Calculated properties

P63mc BeO(10-10) on a Fm-3m BaS(100) substrate, fit 2 by r²SCAN+rVV10 -> interface separation energy 1.04 J m⁻², shortest film–substrate distance 2.32 angstrom, interface dipole potential step ΔV 1.27 eV
P-3m1 Ta2C(0001) on a Pmmn Ag3Sn(100) substrate by r²SCAN+rVV10 -> interface separation energy 3.68 J m⁻², shortest film–substrate distance 2.94 angstrom, contact potential difference Φ(film) − Φ(substrate) 0.458 eV